Computed values

- Mg-doped layered hexagonal BeO (4.17% of cation sites, layers held flat), stress-free, one quasi-random Be46Mg2O48 cell: r²SCAN+rVV10 mean Bader charge on Be atoms 1.76 e, mean Bader charge on Mg atoms 1.74 e, mean Bader charge on O atoms -1.76 e